{"formula": "P4/mmm FeNi(001) on Pm-3m KTaO3(100)", "xc": "r²SCAN+rVV10", "shortest film–substrate distance [angstrom]": 1.96, "interfacial dipole shift [eV]": 2.38}
{"formula": "F-43m ZnS(100)/P-43m Cu3TaS4(100), lattice match 2", "xc": "r²SCAN+rVV10", "shortest film–substrate distance [angstrom]": 2.26}
{"formula": "monolayer ZrS2 stacked on monolayer WSi2N4", "xc": "r²SCAN+rVV10", "remark": "unreliable, as it has next to no gap", "adhesion energy [meV/Å^2]": 16.8, "interface spacing [angstrom]": 3.29, "dipole-induced potential step at the interface [eV]": 0.121}
{"formula": "Fm-3m KBr(110) on Pnma SnSe(100), fit 2", "xc": "r²SCAN+rVV10", "ideal work of separation [J/m2]": 0.266, "shortest film–substrate distance [angstrom]": 3.15, "interfacial dipole shift [eV]": -0.451}
{"formula": "RuO2(110)/1L-SnS", "xc": "r²SCAN+rVV10 with HSE06 band edges", "remark": "the sheet didn't stay whole; this method failed a lab check: a barrier's change between two contacts, against spectra", "φBn [eV]": 1.19, "φBp [eV]": 0.948}
{"formula": "P2/c GdTaO4(010)/P-3m1 CaMg2N2(0001)", "xc": "r²SCAN+rVV10", "ideal work of separation [J/m2]": 0.779, "shortest film–substrate distance [angstrom]": 2.01, "interfacial dipole shift [eV]": 0.792}
{"formula": "Fm-3m Au(111)/Pbcn W2C(010)", "xc": "r²SCAN+rVV10", "ideal work of separation [J/m2]": 3.35, "shortest film–substrate distance [angstrom]": 2.23}
{"formula": "IrSr/a-ZrO2 stack", "xc": "DFT (r2SCAN)", "remark": "a learned potential made the glass", "metal work function after separation from the dielectric [eV]": 2.61, "unrelaxed W_sep [J/m2]": 2.63}
{"formula": "Pnma SrNbO3(010)/Fm-3m CaS(100)", "xc": "r²SCAN+rVV10", "remark": "this method failed a lab check: work of separation", "ideal work of separation [J/m2]": 1.74}
{"formula": "Pm-3m PdCu3(111) on R-3m B6O(0001), fit 3", "xc": "r²SCAN+rVV10", "remark": "this method failed a lab check: work of separation", "ideal work of separation [J/m2]": 3.96}
{"formula": "Nb2PS", "sg": "Imm2", "case": "partner: Al(001)", "xc": "DFT (r2SCAN)", "work of adhesion Wad on Al(001) (r2SCAN) [J/m2]": 3.09}
{"formula": "Cmc21 Al4CO4(010) with a P42/mnm SnO2(101) overlayer", "xc": "r²SCAN+rVV10 with HSE06 band edges", "valence band step from Al4CO4 to SnO2 [eV]": -0.399, "conduction band step from Al4CO4 to SnO2 [eV]": -2.75}
{"formula": "Pm-3n V3Sn(111)/F-43m BeS(111)A, lattice match 4", "xc": "r²SCAN+rVV10", "remark": "this method failed a lab check: work of separation", "ideal work of separation [J/m2]": 2.59}
{"formula": "GaN/AlxGa1−xN (x = 0.5) on a (10−10) ZnO substrate", "xc": "HSE06 + SOC", "remark": "this method failed a lab check: barrier for holes", "valence band step from Al0.5Ga0.5N to GaN [eV]": 0.262}
{"formula": "CoSi2 on ZnS(110)", "xc": "r²SCAN with HSE06 band edges", "remark": "this method failed a lab check: a barrier's change between two contacts on one III–V crystal; this method failed a lab check: a barrier's change between two nitrides or other such compounds on Si or Ge", "φBn [eV]": 1.52, "φBp [eV]": 1.84}
{"formula": "tetragonal SrGe2As2", "sg": "P42mc", "xc": "DFT (r2SCAN)", "K0 [GPa]": 51}